Ga3NAsSb (100) [Imm2] (11.2 Å thick film) was studied in r2SCAN+SOC (remark: doubtful), where its work function φ equals 4.60 eV.

Within PET-OMAD-S (machine-learned potential), La2Cs2SeSTe2 [Pm] is found to have an atomic volume of 37.1 A^3/atom.